Calculated properties

[r2SCAN+U] Ba2FeScO5 (P21/m), at 600 K: phonon frequency below which 50% of the heat is carried = 53 cm-1, phonon frequency below which 90% of the heat is carried = 312 cm-1
[r2SCAN] beta-HfMo2O8 (C2/c), at 300 K: phonon frequency below which 50% of the heat is carried = 50 cm-1, phonon frequency below which 90% of the heat is carried = 390 cm-1
[r2SCAN] BeS (P63mc), evaluated at temperature T = 600 K: phonon frequency below which 50% of the heat is carried = 148 cm-1, phonon frequency below which 90% of the heat is carried = 266 cm-1
[r2SCAN+U] MnTaO4 (P-1), evaluated at temperature T = 300 K: phonon frequency below which 50% of the heat is carried = 67 cm-1, phonon frequency below which 90% of the heat is carried = 267 cm-1
[r2SCAN] FeSi-type RuSi (P213), evaluated at temperature T = 600 K: phonon frequency below which 50% of the heat is carried = 83 cm-1, phonon frequency below which 90% of the heat is carried = 211 cm-1
[r2SCAN+rVV10] SrCaCdP2 (Cmc21), evaluated at temperature T = 600 K: phonon frequency below which 50% of the heat is carried = 44 cm-1, phonon frequency below which 90% of the heat is carried = 126 cm-1
[r2SCAN] CaTa2O6 (Pnma), evaluated at temperature T = 300 K: phonon frequency below which 50% of the heat is carried = 80 cm-1, phonon frequency below which 90% of the heat is carried = 162 cm-1
[r2SCAN+rVV10] Ba2SrTe3 (P-3m1), evaluated at temperature T = 600 K: phonon frequency below which 50% of the heat is carried = 50 cm-1, phonon frequency below which 90% of the heat is carried = 86 cm-1
[r2SCAN] InO(OH) (Pmn21), evaluated at temperature T = 600 K: phonon frequency below which 50% of the heat is carried = 75 cm-1, phonon frequency below which 90% of the heat is carried = 173 cm-1
[r2SCAN] Ca3MoO6 (R-3), at 600 K: phonon frequency below which 50% of the heat is carried = 69 cm-1, phonon frequency below which 90% of the heat is carried = 174 cm-1
[r2SCAN] K2CdAu4S4 (Ibam), at 300 K: phonon frequency below which 50% of the heat is carried = 19 cm-1, phonon frequency below which 90% of the heat is carried = 75 cm-1
[r2SCAN] GaAlO3 (Pna21), evaluated at temperature T = 300 K: phonon frequency below which 50% of the heat is carried = 75 cm-1, phonon frequency below which 90% of the heat is carried = 303 cm-1
[r2SCAN] RbZn4P3 (P4/mmm), evaluated at temperature T = 300 K: phonon frequency below which 50% of the heat is carried = 49 cm-1, phonon frequency below which 90% of the heat is carried = 142 cm-1
[r2SCAN+U] NiTa2Te2O10 (P-1), evaluated at temperature T = 300 K: phonon frequency below which 50% of the heat is carried = 54 cm-1, phonon frequency below which 90% of the heat is carried = 254 cm-1
[r2SCAN] ThAgPO (P4/nmm), evaluated at temperature T = 300 K (remark: These force constants put the top of the spectrum at 499 cm⁻¹, where frozen waves give 563, so the fit is doubtful): phonon frequency below which 50% of the heat is carried = 74 cm-1, phonon frequency below which 90% of the heat is carried = 320 cm-1
[r2SCAN] MnP-type NiSi, evaluated at temperature T = 300 K: phonon frequency below which 50% of the heat is carried = 96 cm-1, phonon frequency below which 90% of the heat is carried = 185 cm-1